Computed values

We ran B2GP-PLYP-D3(BJ)//ωB97X-D3(BJ) on the gas-phase ion-pair formation e⁻ + Ni(OH)(dmamp) → Ni(dmamp)⁺ + OH⁻ + e⁻ (dmamp: 1-dimethylamino-2-methyl-2-propoxo) (remark: not checked against measurements) and found that its minimum energy thermochemically required for the reaction at 0 K is 8.82 eV.

We ran RPBE//r2SCAN+rVV10 on the reaction HBr(g) → HBr(surface, split or whole) on SrO-ended tetragonal SrTiO3(001) after HBr adsorption at 7.4 per nm² on the bare surface (A = 1.21 nm² per surface cell) (remark: not checked against measurements; a rebuilt layer, which a real surface needn't reach) and found that its ΔE_r averaged over coverage from 0 to this value is -1.58 eV and its incremental reaction energy, averaged from 5.0 per nm² up to this coverage is -1.21 eV.

When the etch step (*Ge)2GeF2 + HF(g) + H2O(g) → (*Ge)GeF3 + *GeH + H2O(g) (HF breaking the Ge-Ge back bond, with H2O as the proton's relay; once the site has reacted with 1 HF) on H-covered Ge(111) with one adatom bound to each topmost Ge (1.25 nm² slab model) is calculated with HSE06-D3(BJ)//r2SCAN+rVV10 with a ωB97M-V cluster correction (remark: not checked against measurements), the pre-reaction coadsorption energy of the two molecules (negative values indicate binding) is -0.88 eV, the reaction energy from separated reactants to separated products is -0.10 eV, the energy of the adsorbed products relative to the separated reactants is -0.28 eV and the desorption energy E_des of the volatile product is 0.18 eV.

When the reactant complex of the gas-phase oxidative addition Ir(C2H4)(acac) + SiH2Cl2 → IrH(SiHCl2)(C2H4)(acac) (singlet; acac: acetylacetonate) is calculated with ωB97X-D3(BJ), the distance between the Si and H atoms whose bond is broken in the reaction is 1.48 angstrom, the Si-H MBO (bond broken on reaction) is 0.94, the Ir–Si distance (bond formed in the reaction) is 2.28 angstrom, the Ir-Si MBO (bond formed on reaction) is 0.98, the Ir–H distance (bond formed in the reaction) is 3.11 angstrom and the Ir-H MBO (bond formed on reaction) is 0.00.

When nitrogen vacancy (V_N) in the vicinity of the Si3N4/GaN(1-100) interface (within amorphous Si3N4 at 1.3 Å from interface 2, bonded neighbors of site: 3 Si, E_F − E_V(GaN) = 0, vs. molecular N2) is calculated with HISS (remark: one site in one model; the defect moves or rebonds away from this site; not converged with the cell's size; not checked against measurements), the formation energy for a defect charge of +3 is -5.31 eV and the formation energy for a defect charge of +2 is -2.99 eV.

When vacancy-mediated migration of iron in TaSi2 (space group P6222) (substitutional on the Ta site, paired with V_Ta) is calculated with RPBE on r2SCAN geometries (remark: not checked against measurements), the vacancy–solute binding energy, positive for attraction is 0.19 eV.

When wurtzite ZnO with La on 12.5% of the cation sites and compensating vacancies on 6.25% of the cation sites (stress-free, one quasi-random Zn39La6O48 cell, uniform polarization reversal through the layered hexagonal structure) is calculated with r2SCAN+rVV10 (remark: this method missed its lab check; real films switch at far lower fields), the intrinsic coercive field from max. dE/dP along the path, forward switching is 17.7 MV/cm and the intrinsic E_c from the steepest slope of the path (backward) is 14.7 MV/cm.

When a Hf atom (in C4H12HfN2; bonded to 2 N, and to 3 O of the surface) of the adsorbed product of the step Hf(NMe2)3* → Hf(NMe2)2* + NMe2* (earlier: Hf(NMe2)4 dissociates at its bond to NMe2) on clean monoclinic HfO2(-111) slab (surface concentration Γ = 0.76 nm⁻²) is calculated with HSE06 ΔSCF on r2SCAN+rVV10 geometries (remark: its lab check passed, but had no case like this; its calibration, in a metal, may not carry over; the product may have lower forms; less sure for a transition metal in a compound), the Hf 4f7/2 binding energy (referenced to the vacuum level of the adsorbate-free surface, calibrated to one measured line) is 20.80 eV.

When a surface Cu atom (bonded to 9 Cu, and to Ga of the adsorbate; level with the adsorbate-free surface's top heavy atom; one of 2 alike) beside reacted GaI3 (split into GaI (on Cu) and 2 × I (on Cu)) on clean Cu(111) surface (surface concentration Γ = 1.14 nm⁻²) is calculated with PBEsol ΔSCF on r2SCAN+rVV10 geometries (remark: its lab check passed, but had no case like this; other products may be lower), the Cu 2p3/2 binding energy (referenced to the Fermi level, calibrated to one measured line) is 932.94 eV and the ΔE_B(Cu 2p3/2) relative to the substrate line is 0.13 eV.

We ran r2SCAN+rVV10//rev-vdW-DF2 on the reaction Pt(Cp)* → Pt* + (Cp)* on Pt(111) (remark: this method puts whole depositions too far uphill) and found that its reaction energy E_rxn, non-interacting separate adsorbates is -0.16 eV.

When a H_i-H_i pair in GaSb (charge 0, C1 but nearly Cs symmetry, local vibrational mode: the highest of 4, mainly a stretch of H-H) is calculated with PBEsol at r2SCAN's lattice, the harmonic wavenumber for a supercell of 64 lattice sites with single-k-point sampling is 3759 cm-1.

When the aqueous cleavage of the Si-N bond of Si(NH2)2(OH)-N(SiH3)2 (a cluster model of silicon nitride) by H3PO4 with H3O⁺ (3 further explicit waters, etchant at 1 mol/L, its parts already together, associative path) is calculated with PBE0-D3(BJ)/SMD//B3LYP-D4 (remark: this method missed its lab check; in ωB97M-V/SMD it lies below a neighboring minimum, so is no barrier from that side), the activation free energy from the separated reactants to the first transition state (Si–O bond formation) at 25 °C is -14.7 kJ/mol.